polar orthorhombic (Pca21) HfO₂ with Sr on 6.25% of the cation sites and compensating vacancies on 3.12% of the O sites ((001) growth plane, 0% biaxial strain, disorder represented by a single quasi-random Hf₃₀Sr₂O₆₂ supercell) was studied in LDA (remark: not checked against measurements), where its mean static relative permittivity at constant strain equals 21.2, its out-of-plane static relative permittivity of the film, strain-clamped equals 22.1, its one third of the trace of the optical dielectric tensor equals 5.04, its clamped static relative permittivity along a (long axis) equals 19.5, its εb at fixed strain (static) equals 22.1 and its clamped static relative permittivity along the polar axis c equals 22.1.
rutile TiO2 with 4 Ga for Ti and 4 Ta for Ti in 8 formula units (lowest arrangement found, stress-free, space group P-421m, the ideal rutile cell's axes a ≤ b, single domain at 0 K and fixed strain) was studied in r2SCAN+rVV10 with PBEsol's Born charges and ε∞ (remark: this method missed its lab check; undoped rutile TiO2 comes out much too soft), where its directionally averaged static relative permittivity εr equals 30.5, its static κ along the a axis equals 34.1, its static permittivity εb equals 34.1 and its static εr along c equals 23.3.
Within LDA, rutile TiO2 with 2 Si for Ti in 8 formula units (one quasi-random cell, stress-free, space group Cm, the ideal rutile cell's axes a ≤ b, single domain at 0 K and fixed strain) (remark: the same calculation in r2SCAN+rVV10 missed its lab check; a very soft mode makes the permittivity uncertain along one axis; the cell is polar, so this may be a frozen ferroelectric's response; its symmetry isn't settled; undoped rutile TiO2 comes out much too soft) is found to have a directionally averaged static relative permittivity εr of 266, a static κ along the a axis of 372, a static permittivity εb of 372 and a static εr along c of 53.3.
Within LDA, lanthanum–silicon co-doped tetragonal HfO₂ (P42/nmc), on 6.25% and 3.12% of cation sites respectively, with 1.56% of O sites vacant as compensation (fully relaxed, single Hf₂₉La₂SiO₆₃ SQS) (remark: the same calculation in r2SCAN+rVV10 missed its lab check; the tetragonal cell is distorted, and is tetragonal only on average; the cell is held, and may deform if free; linear only in small fields; functionals disagree widely) is found to have a mean static relative permittivity at constant strain of 33.0, a minimum principal static dielectric constant (clamped, constant strain) of 26.1, a second-largest principal static permittivity at constant strain of 28.9 and a maximum principal value of the clamped static dielectric tensor (constant strain) of 43.9.